At the r²SCAN on HSE06 geometries level, the Mg_Zn–Zn_Ga complex in IGZO (InGaZnO4) (space group No. 10) (Ga and Zn ordered in rows, charge 0, spin 1/2, about C1 symmetry, nucleus: O with 1 Mg at 2.00 Å and 3 In at 2.17 to 2.18 Å, 2.85 Å from the atom with the most spin) (remark: in a test radical the isotropic part was over 25% off the all-electron value) shows an a_iso(¹⁷O) of -3.22 MHz and a ¹⁷O dipolar hyperfine coupling T (A∥ = a_iso + 2T) of -5.03 MHz.